DFT results

Q: What does DFT (PBE) give for an ordered W<sub>0.5</sub>Mo<sub>0.5</sub>GeSi(010) slab in #65 (4.0-Å-thick slab)?
A: The work function is 4.49 eV.

Q: What does RPBE give for Ge<sub>3</sub>C in #115?
A: The density of states within about 0.4 eV of the Fermi level is 0.131 states/eV per atom.